First-principles data

Crystal & Symmetry & Functional & Result \\
\hline
Na$_4$AuHCl$_2$ & No. 10 & HSE & ΔH$_f$ -0.97 eV/atom \\
ScAlGe & No. 139 & HSE & near-Fermi-level density of states (DOS, window half-width ≈ 0.2 eV) 0.319 states/eV per atom \\